orthorhombic MgZnS₂ (Pmc2₁), temp. 300 K by r²SCAN => median free path of the heat carriers 130 nm, median group speed of heat-conducting phonon modes 2.7 km s⁻¹, median τph (heat carriers) 46 ps
RuAsP (Pmn21), at 600 K by r²SCAN => median free path of the heat carriers 37 nm, median group speed of heat-conducting phonon modes 3.5 km s⁻¹, median τph (heat carriers) 9.7 ps
BaAl2SnS6 (C2/c), at 300 K by r2SCAN+rVV10 => median free path of the heat carriers 45 nm, median group speed of heat-conducting phonon modes 2.5 km s⁻¹, median τph (heat carriers) 17 ps
rhombohedral TlGdTe₂ (R3̄m), temp. 300 K by r2SCAN+rVV10 => median free path of the heat carriers 18 nm, median group speed of heat-conducting phonon modes 1.4 km s⁻¹, median τph (heat carriers) 11 ps
orthorhombic Ho₂SiO₄S (Pbcm), temp. 600 K by r²SCAN => median free path of the heat carriers 8.2 nm, median group speed of heat-conducting phonon modes 2.4 km s⁻¹, median τph (heat carriers) 3.9 ps
cubic Cd₃ZnSe₄ (P4̄3m), temp. 300 K by r2SCAN+rVV10 => median free path of the heat carriers 99 nm, median group speed of heat-conducting phonon modes 1.8 km s⁻¹, median τph (heat carriers) 61 ps
hexagonal La₃BeCrS₇ (P6₃), temp. 600 K by r²SCAN => median free path of the heat carriers 20 nm, median group speed of heat-conducting phonon modes 2.3 km s⁻¹, median τph (heat carriers) 7.9 ps
Ta3Ge (P42/n), at 600 K by r²SCAN => median free path of the heat carriers 28 nm, median group speed of heat-conducting phonon modes 2.2 km s⁻¹, median τph (heat carriers) 13 ps
trigonal SrCaAg₂P₂ (P3̄m1), temp. 300 K by r²SCAN => median free path of the heat carriers 14 nm, median group speed of heat-conducting phonon modes 2.0 km s⁻¹, median τph (heat carriers) 6.9 ps
gamma-eucryptite (LiAlSiO4) (Pc), at 600 K by r²SCAN => median free path of the heat carriers 20 nm, median group speed of heat-conducting phonon modes 3.6 km s⁻¹, median τph (heat carriers) 5.1 ps
monoclinic ScMo₂O₇F (P2/c), temp. 600 K by r²SCAN => median free path of the heat carriers 4.5 nm, median group speed of heat-conducting phonon modes 2.9 km s⁻¹, median τph (heat carriers) 1.8 ps
cubic Ca₃P₂ (tricalcium diphosphide) (Ia3̄), temp. 600 K by r2SCAN+rVV10 => median free path of the heat carriers 25 nm, median group speed of heat-conducting phonon modes 2.7 km s⁻¹, median τph (heat carriers) 9.1 ps
orthorhombic Hg₂CdTe₂S (Cmc2₁), temp. 300 K by r2SCAN+rVV10 => median free path of the heat carriers 5.9 nm, median group speed of heat-conducting phonon modes 1.2 km s⁻¹, median τph (heat carriers) 3.7 ps
triclinic Na₃CoO₃ (P1̄), temp. 300 K by r2SCAN+U => median free path of the heat carriers 15 nm, median group speed of heat-conducting phonon modes 2.9 km s⁻¹, median τph (heat carriers) 4.5 ps
trigonal Si₂Te₃ (silicon sesquitelluride) (P3̄1m), temp. 300 K by r2SCAN+rVV10 => median free path of the heat carriers 48 nm, median group speed of heat-conducting phonon modes 2.0 km s⁻¹, median τph (heat carriers) 19 ps
AuRhS2 (C2/c), at 600 K by r²SCAN => median free path of the heat carriers 17 nm, median group speed of heat-conducting phonon modes 2.3 km s⁻¹, median τph (heat carriers) 7.5 ps
Sr2CaBiN (P4/mmm), at 600 K by r2SCAN+rVV10 => median free path of the heat carriers 2.7 nm, median group speed of heat-conducting phonon modes 2.1 km s⁻¹, median τph (heat carriers) 2.1 ps
rhombohedral BaMg₂(AsO₄)₂ (R3̄), temp. 300 K by r²SCAN => median free path of the heat carriers 11 nm, median group speed of heat-conducting phonon modes 2.6 km s⁻¹, median τph (heat carriers) 3.7 ps
tetragonal CuAlSiSe₄ (I4̄), temp. 600 K by r²SCAN => median free path of the heat carriers 57 nm, median group speed of heat-conducting phonon modes 2.4 km s⁻¹, median τph (heat carriers) 24 ps
hexagonal W₃MoS₈ (P6̄m2), temp. 600 K by r2SCAN+rVV10 => median free path of the heat carriers 170 nm, median group speed of heat-conducting phonon modes 3.0 km s⁻¹, median τph (heat carriers) 35 ps
diindium pentatelluride(I), temp. 300 K by r2SCAN+rVV10 => median free path of the heat carriers 20 nm, median group speed of heat-conducting phonon modes 1.2 km s⁻¹, median τph (heat carriers) 19 ps
monoclinic Ca₂CrTaO₆ (P2₁/c), temp. 600 K by r2SCAN+U => median free path of the heat carriers 22 nm, median group speed of heat-conducting phonon modes 3.5 km s⁻¹, median τph (heat carriers) 5.0 ps
orthorhombic terbium orthochromite, temp. 600 K by r2SCAN+U => median free path of the heat carriers 40 nm, median group speed of heat-conducting phonon modes 3.1 km s⁻¹, median τph (heat carriers) 11 ps
tetragonal MgInAlS₄ (I4̄), temp. 300 K by r²SCAN => median free path of the heat carriers 120 nm, median group speed of heat-conducting phonon modes 2.6 km s⁻¹, median τph (heat carriers) 38 ps